Calculated properties

Q: What does r²SCAN give for Pt4GaAl (space group Cmcm, no. 63)?
A: The plasma frequency is 3.58 eV, the rms Fermi velocity is 4.36 ×10⁵ m/s, the resistivity times mean free path is 18.4 ×10⁻¹⁶ Ω m², the lowest plasma frequency is 3.15 eV, the highest plasma frequency is 4.16 eV and the resistivity times mean free path along best axis is 14.8 ×10⁻¹⁶ Ω m².

Q: What does r²SCAN give for Zr6IrZn5 (space group Cmmm)?
A: The plasma frequency is 2.40 eV, the rms Fermi velocity is 2.94 ×10⁵ m/s, the resistivity times mean free path is 27.2 ×10⁻¹⁶ Ω m², the lowest plasma frequency is 2.14 eV, the highest plasma frequency is 2.60 eV and the resistivity times mean free path along best axis is 24.1 ×10⁻¹⁶ Ω m².

Q: What does r²SCAN give for BaNiPtIn2 (space group P4/nmm, no. 129)?
A: The plasma frequency is 4.35 eV, the rms Fermi velocity is 5.44 ×10⁵ m/s, the resistivity times mean free path is 14.4 ×10⁻¹⁶ Ω m², the lowest plasma frequency is 2.98 eV, the highest plasma frequency is 4.90 eV and the resistivity times mean free path along best axis is 11.2 ×10⁻¹⁶ Ω m².

Q: What does r²SCAN give for Zr2CoAg (space group P4/mmm)?
A: The plasma frequency is 3.92 eV, the rms Fermi velocity is 3.85 ×10⁵ m/s, the resistivity times mean free path is 13.3 ×10⁻¹⁶ Ω m², the lowest plasma frequency is 2.25 eV, the highest plasma frequency is 4.52 eV and the resistivity times mean free path along best axis is 9.95 ×10⁻¹⁶ Ω m².

Q: What does r²SCAN give for Zr4Ge2CN (space group P-3m1)?
A: The plasma frequency is 4.98 eV, the rms Fermi velocity is 6.35 ×10⁵ m/s, the resistivity times mean free path is 13.2 ×10⁻¹⁶ Ω m², the lowest plasma frequency is 3.63 eV, the highest plasma frequency is 5.53 eV and the resistivity times mean free path along best axis is 11.0 ×10⁻¹⁶ Ω m².

Q: What does r²SCAN give for Ca3Pt3Al (space group Cmcm, no. 63)?
A: The plasma frequency is 3.45 eV, the rms Fermi velocity is 5.05 ×10⁵ m/s, the resistivity times mean free path is 22.8 ×10⁻¹⁶ Ω m², the lowest plasma frequency is 2.47 eV, the highest plasma frequency is 4.45 eV and the resistivity times mean free path along best axis is 15.8 ×10⁻¹⁶ Ω m².

Task: estimate the r²SCAN result for KLiSn (space group I4/mmm).
Answer: plasma frequency 2.97 eV, rms Fermi velocity 7.02 ×10⁵ m/s, resistivity times mean free path 39.4 ×10⁻¹⁶ Ω m², lowest plasma frequency 0.40 eV, highest plasma frequency 3.62 eV and resistivity times mean free path along best axis 26.4 ×10⁻¹⁶ Ω m²

Task: estimate the r²SCAN result for NiPd5Se8 (space group F-43m, no. 216).
Answer: plasma frequency 2.96 eV, rms Fermi velocity 3.57 ×10⁵ m/s and resistivity times mean free path 20.9 ×10⁻¹⁶ Ω m²

Q: What does r²SCAN give for Sr2CuAu (space group P21/m, no. 11)?
A: The plasma frequency is 4.11 eV, the rms Fermi velocity is 5.62 ×10⁵ m/s, the resistivity times mean free path is 17.7 ×10⁻¹⁶ Ω m², the lowest plasma frequency is 3.25 eV, the highest plasma frequency is 4.93 eV and the resistivity times mean free path along best axis is 13.1 ×10⁻¹⁶ Ω m².

Q: What does r²SCAN give for Ta2RuB2 (space group P4/mbm)?
A: The plasma frequency is 4.19 eV, the rms Fermi velocity is 4.78 ×10⁵ m/s, the resistivity times mean free path is 14.2 ×10⁻¹⁶ Ω m², the lowest plasma frequency is 3.90 eV, the highest plasma frequency is 4.72 eV and the resistivity times mean free path along best axis is 10.5 ×10⁻¹⁶ Ω m².

Task: estimate the r²SCAN result for Sr4LaAg5 (space group P4/mmm).
Answer: plasma frequency 4.12 eV, rms Fermi velocity 4.67 ×10⁵ m/s, resistivity times mean free path 14.6 ×10⁻¹⁶ Ω m², lowest plasma frequency 3.77 eV, highest plasma frequency 4.28 eV and resistivity times mean free path along best axis 13.3 ×10⁻¹⁶ Ω m²

Task: estimate the r²SCAN result for Sc3P2 (space group Pnma, no. 62).
Answer: plasma frequency 1.94 eV, rms Fermi velocity 2.32 ×10⁵ m/s, resistivity times mean free path 31.6 ×10⁻¹⁶ Ω m², lowest plasma frequency 1.37 eV, highest plasma frequency 2.73 eV and resistivity times mean free path along best axis 16.6 ×10⁻¹⁶ Ω m²